## cubic diamond (C), substitutional Nb (Nb_C), charge 0, spin 1/2, about D2d symmetry, nucleus: C with 4 C at 1.49 to 1.56 Å, 2.6 Å from the atom with the most spin, mean of 8 alike
HSE06 hybrid DFT results
A(¹³C) principal value (smallest in magnitude): 33.7 MHz
¹³C hyperfine principal value A_2 (intermediate in magnitude): 33.9 MHz
largest-magnitude principal value of the ¹³C hyperfine tensor: 39.4 MHz
core-polarization contribution to the ¹³C isotropic hyperfine coupling constant: -0.76 MHz

## 4H-SiC, Ca replacing Si (Ca_Si), 4H polytype, charge 0, spin 1, on the quasi-cubic site of Si, about Cs symmetry, nucleus: C with 4 Si at 1.87 to 1.90 Å, 2.78 Å from the atom with the most spin, mean of 2 alike
HSE06 hybrid DFT results
A(¹³C) principal value (smallest in magnitude): 6.28 MHz
¹³C hyperfine principal value A_2 (intermediate in magnitude): 6.39 MHz
largest-magnitude principal value of the ¹³C hyperfine tensor: 15.0 MHz
core-polarization contribution to the ¹³C isotropic hyperfine coupling constant: -2.92 MHz